First-principles data

- ordered Zn₀.₅Cd₀.₅O (P6̄m2): PET-OMat-S (machine-learned potential) (remark: doubtful: the cell and its end members may not have kept one structure) formation energy referenced to the P63/mmc phases of CdO and ZnO 111.6 meV per atom